DFT results

Compound & Space group & Case & Functional & Remark & Result & measured \\
\hline
AlIr$_{5}$Mg$_{2}$B$_{2}$ & P4/mbm, tetragonal & - & r²SCAN & - & modulus of rigidity 125 GPa; modulus of elasticity 318 GPa & - \\
Bi23MoAs8Te24 & P1 & - & r2SCAN+rVV10 & - & crystallographic density D$_{x}$ 7.69 g/cm^3; energy relative to competing phases 106 meV per atom; atomisation energy per atom 2.78 eV/atom & - \\
Al$_{3}$GaTe$_{6}$ & P1, triclinic & (1-10) facet & r2SCAN+rVV10 & may be polar & surface energy per unit area 0.50 J m-2 & - \\
ZnMgSi$_{2}$P$_{4}$ & I-4, tetragonal & - & HSE & - & calculated band gap E$_{g}$ 1.99 eV & - \\
rhombohedral C60 polymer (C) & R-3m & (10-14) surface & r2SCAN+rVV10 & - & electron affinity E$_{ea}$ calculated with a semilocal XC functional 4.45 eV; semilocal IP 5.24 eV & C (graphene): electron affinity 4.71 eV (bilayer graphene, nominal value); C70 (fullerite): ionisation energy 6.4 eV (UPS) \\
ReGe$_{2}$ & C2/m, monoclinic & - & LDA & - & K$_{0}$ 183 GPa & - \\
Zn$_{7}$HgMg$_{24}$O$_{32}$ & P4/mmm, tetragonal & - & r²SCAN & - & modulus of rigidity 110 GPa; modulus of elasticity 271 GPa & - \\
IrLaCs$_{3}$O$_{6}$ & R-3c, rhombohedral & - & GGA-PBEsol & - & largest local moment 0.99 μB; magnetic polarization J 0.00 T; energy of the lowest non-ferromagnetic order relative to the ferromagnetic state -40 meV per magnetic atom & - \\
BSCl & Pnma, orthorhombic & (010) facet & r2SCAN+rVV10 & - & surface energy per unit area 0.20 J m-2 & - \\
TaWB2 & P21/m & - & r²SCAN & - & ΔE$_{f}$ -0.62 eV/atom & - \\
Zr$_{6}$GeSi & P-4, tetragonal & - & r²SCAN & - & crystallographic density D$_{x}$ 6.44 g/cm^3; energy relative to competing phases 15 meV per atom; atomisation energy per atom 5.93 eV/atom; DOS at E$_{F}$ 1.01 per eV per atom & - \\
half-Heusler titanium cobalt antimonide & - & hydrogen interstitial & r²SCAN & - & binding energy for single-H insertion -1.30 eV; ΔV on adding one H atom 3.5 Å³; change in the cell's net magnetic moment due to a single hydrogen interstitial 0.79 μB & - \\
Mg$_{2}$Li$_{10}$O$_{7}$ & C2/m, monoclinic & - & HSE & - & calculated band gap E$_{g}$ 5.85 eV & - \\
BeZn$_{4}$Cu$_{4}$Li$_{6}$Si$_{5}$S$_{20}$ & I-4, tetragonal & (312) facet & r²SCAN & may be polar & surface energy per unit area 0.72 J m-2 & - \\
Al$_{2}$Co$_{3}$Si & P-3m1, trigonal & - & r²SCAN & - & ΔE$_{f}$ -0.52 eV/atom & - \\
VLiK$_{2}$O$_{4}$ & Cmc2$_{1}$, orthorhombic & - & r²SCAN & - & crystallographic density D$_{x}$ 2.69 g/cm^3; energy relative to competing phases 10 meV per atom; atomisation energy per atom 4.85 eV/atom & - \\
zircon-type lutetium arsenate & - & - & HSE06 with spin-orbit coupling where it matters, over all directions & - & average electron effective mass 0.43 m_0 & - \\
PdHfF8 & C2/c & - & r2SCAN+rVV10 & - & net spin moment 0.00 μB/atom & - \\
Al$_{4}$CuCoNa$_{2}$Si$_{2}$ & I4/mmm, tetragonal & - & r²SCAN & the magnetic order is undecided & net spin moment 0.03 μB/atom & - \\
Fe$_{3}$Mn$_{3}$As$_{2}$P & P-62m, hexagonal & - & r²SCAN & - & volume 12.5 Å³ per atom & - \\
Sn$_{5}$InHg$_{5}$Cu$_{12}$BSe$_{18}$S$_{6}$ & P1, triclinic & - & r2SCANh & - & ΔE$_{f}$ -0.37 eV/atom & - \\
RbLaO2 & P63/mmc & - & HSE & - & calculated band gap E$_{g}$ 4.97 eV & - \\
HfGeSe4 & P21/c & - & r2SCAN+rVV10 & - & net spin moment 0.00 μB/atom & - \\
YSbSe$_{2}$ & R-3m, rhombohedral & - & r2SCAN+rVV10 & - & volume 28.4 Å³ per atom & - \\